DFT results

| compound | functional | transition-state Zn–C bond length for the bond being broken [angstrom] | C···H distance in the TS geometry (bond making) [angstrom] | TS imaginary mode frequency with a frozen slab (absolute value) [1/cm] | net adsorbate charge at the transition state from Bader analysis [e] | ZPE difference between transition state and initial state [eV] |
|---|---|---|---|---|---|---|
| reaction of adsorbed Zn(C2H5) with adsorbed H to form adsorbed Zn and adsorbed C2H6 on Co(0001) | rev-vdW-DF2 | 2.18 | 1.66 | 1161 | 0.19 | -0.09 |